Formula; Symmetry; Case; Method; Remark; Result
CoIrHfSc; F-43m, cubic; -; DFT-PBEsol; -; wavenumber of the lowest-lying optical phonon at the Brillouin zone centre (negative if imaginary) 146.1 1/cm
ordered Mg0.25Hg0.5Zn0.25Te; Pmm2, orthorhombic; -; DFT-PBEsol; -; "transverse elastic wave velocity in the polycrystal 1.536 km/s; ΘD (elastic) 160.9 K"
IrTiSi; Pnma, orthorhombic; +1% uniaxial deformation along [001]; PET-OMAD-S (machine-learned potential); -; "strain energy 1.162 meV/atom; longitudinal stress in uniaxial tension (+) or compression (−) 2.634 GPa"
PdIn3Bi3; I4mm; -; OFR2; -; calculated electronic band gap 0.0 eV
InSeO3H; P-1, triclinic; -; DFT-PBEsol; -; "crystal density 5.028 g/cm^3; average nearest-neighbor distance 1.752 Å; unit-cell edge length a 3.799 Å; b-axis length 6.549 Å; c-axis lattice parameter 6.660 Å; H-site bond length averaged over the 2 nearest neighbours 1.906 Å"
In3S4; Cmmm, orthorhombic; -3% uniaxial deformation along [010]; DFT (r2SCAN); -; calculated electronic band gap 0.0 eV
barium iron niobate (Ba2FeNbO6); P4/mmm, tetragonal; P4/mmm ordered phase, 33% dissimilar pairs; mBEEF; doubtful: it includes the strain energy of another functional's geometry; energy per atom referenced to the Fm-3m atomic arrangement 32.48 meV/atom
Pd4AuDy; F-43m, cubic; -; HISS; doubtful: the cell isn't fully relaxed; net spin moment 0.9 μ_B/atom